First-principles data

## ordered Mg0.5Zn0.5Se (Pmn2_1), mobile holes (h⁺)
HSE06 with spin–orbit coupling results
Seebeck coefficient at 600 K (doping 1e+18 per cm³): 640 μV/K
Seebeck coefficient at 600 K (doping 1e+19 per cm³): 442 μV/K
Seebeck coefficient at 600 K (doping 1e+20 per cm³): 251 μV/K
Seebeck coefficient at 600 K (doping 1e+21 per cm³): 95 μV/K

## Cs1 O8 P2 Ta1 (C2/m), electrons as charge carriers
r2SCAN with spin–orbit coupling results
Seebeck coefficient at 600 K (doping 1e+18 per cm³): -673 μV/K
Seebeck coefficient at 600 K (doping 1e+19 per cm³): -475 μV/K
Seebeck coefficient at 600 K (doping 1e+20 per cm³): -280 μV/K
Seebeck coefficient at 600 K (doping 1e+21 per cm³): -115 μV/K

## orthorhombic perovskite potassium calcium trifluoride, mobile holes (h⁺)
HSE06 with spin–orbit coupling results
remark: The holes are so heavy that they may hop rather than move in bands, which the calculation assumes
Seebeck coefficient at 600 K (doping 1e+18 per cm³): 940 μV/K
Seebeck coefficient at 600 K (doping 1e+19 per cm³): 742 μV/K
Seebeck coefficient at 600 K (doping 1e+20 per cm³): 544 μV/K
Seebeck coefficient at 600 K (doping 1e+21 per cm³): 346 μV/K

## Ba1 Br6 Th1 (Pmma), mobile holes (h⁺)
r2SCAN with spin–orbit coupling results
Seebeck coefficient at 600 K (doping 1e+18 per cm³): 718 μV/K
Seebeck coefficient at 600 K (doping 1e+19 per cm³): 520 μV/K
Seebeck coefficient at 600 K (doping 1e+20 per cm³): 324 μV/K
Seebeck coefficient at 600 K (doping 1e+21 per cm³): 144 μV/K

## BiSiTe3 (R-3), holes
HSE06 with spin–orbit coupling results
Seebeck coefficient at 600 K (doping 1e+18 per cm³): 372 μV/K
Seebeck coefficient at 600 K (doping 1e+19 per cm³): 308 μV/K
Seebeck coefficient at 600 K (doping 1e+20 per cm³): 162 μV/K
Seebeck coefficient at 600 K (doping 1e+21 per cm³): 51 μV/K

## Ba1 Ga2 Se4 (Cccm), mobile holes (h⁺)
r2SCAN with spin–orbit coupling results
Seebeck coefficient at 600 K (doping 1e+18 per cm³): 642 μV/K
Seebeck coefficient at 600 K (doping 1e+19 per cm³): 446 μV/K
Seebeck coefficient at 600 K (doping 1e+20 per cm³): 260 μV/K
Seebeck coefficient at 600 K (doping 1e+21 per cm³): 102 μV/K

## B6 In4 O15 (R3), mobile holes (h⁺)
r2SCAN with spin–orbit coupling results
Seebeck coefficient at 600 K (doping 1e+18 per cm³): 736 μV/K
Seebeck coefficient at 600 K (doping 1e+19 per cm³): 538 μV/K
Seebeck coefficient at 600 K (doping 1e+20 per cm³): 339 μV/K
Seebeck coefficient at 600 K (doping 1e+21 per cm³): 136 μV/K

## Cu1 Ge2 P3 (Cc), mobile holes (h⁺)
HSE06 with spin–orbit coupling results
Seebeck coefficient at 600 K (doping 1e+18 per cm³): 526 μV/K
Seebeck coefficient at 600 K (doping 1e+19 per cm³): 336 μV/K
Seebeck coefficient at 600 K (doping 1e+20 per cm³): 167 μV/K
Seebeck coefficient at 600 K (doping 1e+21 per cm³): 60 μV/K

## delafossite copper indium oxide (R-3m), mobile holes (h⁺)
r2SCAN with spin–orbit coupling results
remark: The undoped crystal's own electrons and holes change the coefficient by 10 μV/K or more up to 10¹⁹ per cm³ at 600 K and up to 10²⁰ at 900 K, and the second set's often at heavier doping and lower temperature too. Those values, of which some even have their sign reversed, hang on the gap, and on giving electrons and holes the same relaxation time. r2SCAN usually makes a gap too narrow. HSE06 gives these bands a gap of 1.68 eV
Seebeck coefficient at 600 K (doping 1e+18 per cm³): 281 μV/K
Seebeck coefficient at 600 K (doping 1e+19 per cm³): 644 μV/K
Seebeck coefficient at 600 K (doping 1e+20 per cm³): 457 μV/K
Seebeck coefficient at 600 K (doping 1e+21 per cm³): 258 μV/K

## Ir1 Nb1 S4 (Pmn2_1), mobile holes (h⁺)
r2SCAN with spin–orbit coupling results
remark: The undoped crystal's own electrons and holes change the coefficient by 10 μV/K or more up to 10¹⁸ per cm³ at 300 K, up to 10²⁰ at 600 K and up to 10²⁰ at 900 K, and the second set's often at heavier doping and lower temperature too. Those values, of which some even have their sign reversed, hang on the gap, and on giving electrons and holes the same relaxation time. r2SCAN usually makes a gap too narrow. HSE06 gives these bands a gap of 0.85 eV
Seebeck coefficient at 600 K (doping 1e+18 per cm³): -130 μV/K
Seebeck coefficient at 600 K (doping 1e+19 per cm³): 43 μV/K
Seebeck coefficient at 600 K (doping 1e+20 per cm³): 256 μV/K
Seebeck coefficient at 600 K (doping 1e+21 per cm³): 80 μV/K

## ScSnSe3 (Cmc21), electrons
r2SCAN with spin–orbit coupling results
remark: The undoped crystal's own electrons and holes change the coefficient by 10 μV/K or more up to 10²⁰ per cm³ at 300 K, up to 10²¹ at 600 K and up to 10²¹ at 900 K, and the second set's often at heavier doping and lower temperature too. Those values, of which some even have their sign reversed, hang on the overlap, and on giving electrons and holes the same relaxation time. r2SCAN can close a real gap. HSE06 gives these bands no gap
Seebeck coefficient at 600 K (doping 1e+18 per cm³): 2 μV/K
Seebeck coefficient at 600 K (doping 1e+19 per cm³): 2 μV/K
Seebeck coefficient at 600 K (doping 1e+20 per cm³): 2 μV/K
Seebeck coefficient at 600 K (doping 1e+21 per cm³): 2 μV/K

## Ba3 P4 (Fdd2), electrons as charge carriers
HSE06 with spin–orbit coupling results
Seebeck coefficient at 600 K (doping 1e+18 per cm³): -611 μV/K
Seebeck coefficient at 600 K (doping 1e+19 per cm³): -414 μV/K
Seebeck coefficient at 600 K (doping 1e+20 per cm³): -226 μV/K
Seebeck coefficient at 600 K (doping 1e+21 per cm³): -80 μV/K

## Ba4 In1 O8 Ta1 (Cmmm), mobile holes (h⁺)
HSE06 with spin–orbit coupling results
Seebeck coefficient at 600 K (doping 1e+18 per cm³): 759 μV/K
Seebeck coefficient at 600 K (doping 1e+19 per cm³): 561 μV/K
Seebeck coefficient at 600 K (doping 1e+20 per cm³): 368 μV/K
Seebeck coefficient at 600 K (doping 1e+21 per cm³): 198 μV/K

## high-temperature clinoenstatite (magnesium metasilicate), mobile holes (h⁺)
HSE06 with spin–orbit coupling results
Seebeck coefficient at 600 K (doping 1e+18 per cm³): 745 μV/K
Seebeck coefficient at 600 K (doping 1e+19 per cm³): 547 μV/K
Seebeck coefficient at 600 K (doping 1e+20 per cm³): 349 μV/K
Seebeck coefficient at 600 K (doping 1e+21 per cm³): 155 μV/K

## As1 La1 P4 (P2_1/m), mobile holes (h⁺)
r2SCAN with spin–orbit coupling results
remark: The undoped crystal's own electrons and holes change the coefficient by 10 μV/K or more up to 10¹⁸ per cm³ at 300 K, up to 10¹⁹ at 600 K and up to 10²⁰ at 900 K, and the second set's often at heavier doping and lower temperature too. Those values, of which some even have their sign reversed, hang on the gap, and on giving electrons and holes the same relaxation time. r2SCAN usually makes a gap too narrow. HSE06 gives these bands a gap of 0.63 eV
Seebeck coefficient at 600 K (doping 1e+18 per cm³): -72 μV/K
Seebeck coefficient at 600 K (doping 1e+19 per cm³): 183 μV/K
Seebeck coefficient at 600 K (doping 1e+20 per cm³): 284 μV/K
Seebeck coefficient at 600 K (doping 1e+21 per cm³): 108 μV/K

## Ba2MgAsP (Cmc21), electrons
r2SCAN with spin–orbit coupling results
Seebeck coefficient at 600 K (doping 1e+18 per cm³): -510 μV/K
Seebeck coefficient at 600 K (doping 1e+19 per cm³): -315 μV/K
Seebeck coefficient at 600 K (doping 1e+20 per cm³): -143 μV/K
Seebeck coefficient at 600 K (doping 1e+21 per cm³): -68 μV/K